Computed values

With PET-MAD-S 1.6+D3(BJ) (machine-learned potential), we obtain for a neutral Sn-on-Se antisite ($\mathrm{Sn_{Se}}$) in SnSSe (P6$_{3}$mc, #186) (24-atom supercell, elemental reference states) (remark: doubtful: a label or description may not fit the structure that was computed) a formation enthalpy of 1.56 eV. Calculations on a neutral native O interstitial ($\mathrm{O_{i}}$) in PbPoMnO$_{6}$ (P312, #149) (27-atom supercell, elemental reference states) with DFT (PBEsol) (remark: doubtful: it relaxed to a cell whose proportions differ from the given one's by over 8%) yield a formation enthalpy of 2.07 eV. With SevenNet-0 (machine-learned potential), we obtain for a neutral Sn-on-Pt antisite ($\mathrm{Sn_{Pt}}$) in tin platinum oxide SnPtO$_{4}$ (P2/m, #10) (24-atom supercell, elemental reference states) (remark: doubtful) a formation enthalpy of -3.84 eV. Calculations on a neutral Ba vacancy defect ($\mathrm{Vac_{Ba}}$) in barium chromium sulfide Ba$_{3}$Cr$_{2}$S$_{6}$ (R-3c, #167) (44-atom supercell, elemental reference states) with r2SCAN meta-GGA (remark: not the ground state) yield a formation enthalpy of 6.30 eV. With PET-OMat-S (machine-learned potential), we obtain for a neutral Br vacancy defect ($\mathrm{Vac_{Br}}$) in La$_{5}$Sb$_{3}$Br (P6$_{3}$/mcm, #193) (36-atom supercell, elemental reference states) a formation enthalpy of 2.96 eV. With HSE06 hybrid DFT, we obtain for a neutral B interstitial in CrB2 (P63/mmc) (48-atom cell, Cr-rich) (remark: doubtful: it includes the strain energy of another functional's geometry) a formation enthalpy of 1.85 eV. With DFT (PBEsol), we obtain for a neutral La vacancy defect ($\mathrm{Vac_{La}}$) (16-fold site) in La-Ru-Al compound La$_{5}$Ru$_{3}$Al$_{2}$ (I2$_{1}$3, #199) (40-atom supercell, elemental reference states) a formation enthalpy of 2.96 eV. With DFT-LDA, we obtain for a neutral Se vacancy in AgAlSe2 (R-3m) (28-atom cell, from the pure elements) (remark: doubtful: it includes the strain energy of another functional's geometry) a formation enthalpy of 2.68 eV. With DFT (PBEsol), we obtain for a neutral Cu vacancy defect ($\mathrm{Vac_{Cu}}$) in Au-Cu compound Au$_{4}$Cu (C2/m, #12) (30-atom cell, Au-rich growth conditions) a formation enthalpy of 0.65 eV. Calculations on a neutral N vacancy defect ($\mathrm{Vac_{N}}$) (site 2 of 4) in zirconium titanium nitride ZrTi$_{5}$N$_{6}$ (P4/mmm, #123) (48-atom supercell, elemental reference states) with HSE06 hybrid DFT (remark: doubtful: it includes the strain energy of another functional's geometry) yield a formation enthalpy of 2.89 eV. Calculations on neutral interstitial H ($\mathrm{H_{i}}$) in Mg-Pd-Ag compound Mg$_{3}$Pd$_{2}$Ag$_{3}$ (P-62m, #189) (24-atom supercell, elemental reference states) with r2SCAN meta-GGA yield a formation enthalpy of 0.18 eV. With DFT (PBEsol), we obtain for a neutral Sb vacancy defect ($\mathrm{Vac_{Sb}}$) (9-fold site) in cesium potassium silver antimonide Cs$_{3}$KAg$_{2}$Sb$_{2}$ (Pm, #6) (32-atom supercell, elemental reference states) a formation enthalpy of 2.64 eV. With r2SCAN meta-GGA, we obtain for a neutral Nb vacancy defect ($\mathrm{Vac_{Nb}}$) (site 3 of 3) in Nb-Ru compound Nb$_{7}$Ru (I4/mmm, #139) (32-atom cell, Nb-rich growth conditions) a formation enthalpy of 3.47 eV. With HSE06 hybrid DFT, we obtain for a neutral Ge-on-Rh antisite ($\mathrm{Ge_{Rh}}$) (site 3 of 3) in strontium rhodium germanide Sr$_{2}$Rh$_{5}$Ge$_{4}$ (Fmmm, #69) (33-atom supercell, elemental reference states) (remark: doubtful: it includes the strain energy of another functional's geometry) a formation enthalpy of 2.55 eV. Calculations on a neutral Ga-on-Pt antisite ($\mathrm{Ga_{Pt}}$) (site 3 of 4) in Hf-Pt-Ga compound Hf$_{2}$Pt$_{9}$Ga (P4/mmm, #123) (24-atom supercell, elemental reference states) with PET-OMat-S (machine-learned potential) yield a formation enthalpy of 1.08 eV. With DFT (PBEsol), we obtain for a neutral In-on-Y antisite ($\mathrm{In_{Y}}$) (14-fold site) in Y-Fe-In compound Y$_{6}$FeIn$_{2}$ (P-62m, #189) (27-atom supercell, elemental reference states) a formation enthalpy of -0.56 eV.